Calculated properties

hybrid DFT (HSE06) run on cubic diamond (C), Hf(C) center, neutral (remark: from a small supercell, whose images affect the defect strongly) finished: on-site IFC of Hf (softest axis) = 24.8 eV/Å², on-site force constant of Hf along the intermediate principal axis = 72.1 eV/Å², Hf self-force constant along the stiffest principal axis = 72.1 eV/Å²
hybrid DFT (HSE06) run on ZnInGaO4 [R3m], Hf(Ga) center, ordered model, charge +1 (remark: its small supercell probably lowers the symmetry) finished: on-site IFC of Hf (softest axis) = 25.8 eV/Å², on-site force constant of Hf along the intermediate principal axis = 35.0 eV/Å², Hf self-force constant along the stiffest principal axis = 35.0 eV/Å²